Calculated properties

At the DFT (r2SCAN) level, Rh₅IrPt₄ [#123] shows an average QTAIM charge of Rh of 0.18 e, an average QTAIM charge of Ir of -0.05 e and an average QTAIM charge of Pt of -0.21 e.